Computed values

r2SCAN+rVV10 shifted to the HSE06 gap gives K<sub>2</sub>CuMgCl<sub>5</sub> (No. 36) an optical absorption edge at 1 μm⁻¹ (direct transitions only) of 4.26 eV, a theoretical onset–gap separation (E<sub>onset</sub> − E<sub>gap</sub>) of 0.33 eV, an optical absorption edge at 10 μm⁻¹ (direct transitions only) of 6.69 eV, a direct-transition absorption coefficient α(589 nm) of 0.00 per μm and a photovoltaic efficiency limit of a 0.5 μm film from direct optical transitions of 0.0 %.
r2SCAN shifted to the HSE06 gap gives LiInF<sub>4</sub> (No. 60) an optical absorption edge at 1 μm⁻¹ (direct transitions only) of 6.77 eV, a theoretical onset–gap separation (E<sub>onset</sub> − E<sub>gap</sub>) of 0.14 eV, an optical absorption edge at 10 μm⁻¹ (direct transitions only) of 7.72 eV, a direct-transition absorption coefficient α(589 nm) of 0.00 per μm and a photovoltaic efficiency limit of a 0.5 μm film from direct optical transitions of 0.0 %.